When the Al_{Ge}–Al_{Ge} center in alpha-quartz GeO2 (ground-state configuration in each charge state) is calculated with HSE06 (remark: the pair may not be bound; the supercell may bias an open shell's anisotropy; not checked against measurements), the transition level above the valence band top at a hydrostatic volume change of -1.5% (-1/-2) is 3.116 eV, the transition level above the valence band top at a hydrostatic volume change of +1.5% (-1/-2) is 3.145 eV, the transition level above the valence band top at -2% biaxial strain in the (001) plane (-1/-2) is 3.086 eV, the transition level above the valence band top at +2% biaxial strain in the (001) plane (-1/-2) is 3.149 eV, the transition level above the valence band top at -1% strain under uniaxial stress along [100] in the most favourable orientation (-1/-2) is 3.130 eV and the transition level above the valence band top at +1% strain under uniaxial stress along [100] in the most favourable orientation (-1/-2) is 3.138 eV.
When Na impurity in NiSi2 in Fm-3m (Δμ_i ≤ 0 and vacancy E_f ≥ 0 as the only bounds on the rich limits, no limits from other compounds) is calculated with RPBE on r2SCAN geometries (remark: the same calculation in r2SCAN missed its lab check), the equilibrium activation energy of diffusion by Si vacancies, from its most stable site (Ni-rich) is 1.33 eV and the equilibrium activation energy of diffusion by Si vacancies, from its most stable site (Si-rich) is 1.80 eV.
We ran LC-ωPBE-D3(BJ)/SMD//B3LYP-D4 on neutral aqueous hydrolysis of SiH2(GeH3)–GeH3 (a cluster mimicking SiGe) at the Si–Ge bond (neat H₂O, direct path not via an adduct, 2 added explicit H₂O) (remark: this method missed its lab check; in ωB97M-V/SMD it lies below a neighboring minimum, so is no barrier from that side) and found that its Gibbs energy of the second transition state relative to the separated reactants (2 H transfers, 25 °C) is 115.9 kJ/mol.
We ran a mean-field microkinetic model on rev-vdW-DF2 (worse than guessing on published processes) on thermally driven ALD of Ni on Ni(111) with nickel 2,4-pentanedionate, Ni(C5H7O2)2, followed by NH3 (doses: 10 Pa for 2 s then 100 Pa for 10 s, with 5 s purges, acac: acetylacetonate) (remark: this model missed its lab check; may miss an oxide, with no Hubbard U; the model has no sink for the precursor's carbon, so any that stays limits growth; saturation is unsure, as dense layers rebuild the surface; no growth of Ni, with solid C favoured; that may be false, as this functional puts deposition too far uphill) and found that its net Ni growth per cycle (100 °C) is 0.00 atoms/nm² and its net Ni growth per cycle (200 °C) is 0.0050 atoms/nm².